DFT results

formula, symmetry, system, functional, remark, "Seebeck coefficient (1e+18 cm⁻³ doping, 900 K) [μV/K]", "Seebeck coefficient (1e+19 cm⁻³ doping, 900 K) [μV/K]", "Seebeck coefficient (1e+20 cm⁻³ doping, 900 K) [μV/K]", "Seebeck coefficient (1e+21 cm⁻³ doping, 900 K) [μV/K]"
MgCaGeO4 olivine, -, holes, r2SCAN with spin–orbit coupling, -, 848, 650, 452, 255
CaPtSi3 (calcium platinum silicide), I4mm, electrons in the conduction band, r2SCAN with spin–orbit coupling, "The undoped crystal's own electrons and holes change the coefficient by 10 μV/K or more up to 10²¹ per cm³ at 300 K, up to 10²¹ at 600 K and up to 10²¹ at 900 K, and the second set's often at heavier doping and lower temperature too. Those values hang on the overlap, and on giving electrons and holes the same relaxation time", -4, -4, -4, -4
RbCu3S2, C2/m, holes, r2SCAN with spin–orbit coupling, "The undoped crystal's own electrons and holes change the coefficient by 10 μV/K or more up to 10¹⁹ per cm³ at 900 K, and the second set's often at heavier doping and lower temperature too. Those values hang on the gap, and on giving electrons and holes the same relaxation time. r2SCAN usually makes a gap too narrow. HSE06 gives these bands a gap of 1.54 eV", 80, 500, 326, 137
TlC3H2Se, P-1, electrons, HSE06 with spin–orbit coupling, -, -672, -474, -286, -124
OsSi2 (osmium silicide), C2/m, holes, r2SCAN with spin–orbit coupling, "The undoped crystal's own electrons and holes change the coefficient by 10 μV/K or more up to 10²⁰ per cm³ at 300 K, up to 10²⁰ at 600 K and up to 10²¹ at 900 K, and the second set's often at heavier doping and lower temperature too. Those values hang on the overlap, and on giving electrons and holes the same relaxation time. HSE06 gives these bands a gap of 0.24 eV", 39, 40, 52, 83
C4H14CaN2O7, P-1, electrons in the conduction band, r2SCAN with spin–orbit coupling, -, -728, -530, -330, -123
Ba3GeO4, Pmn21, electrons in the conduction band, r2SCAN with spin–orbit coupling, -, -762, -564, -368, -183
CaAgScF6 (calcium silver scandium fluoride), P42nm, holes, HSE06 with spin–orbit coupling, "The holes are so heavy that they may hop rather than move in bands, which the calculation assumes", 830, 631, 432, 229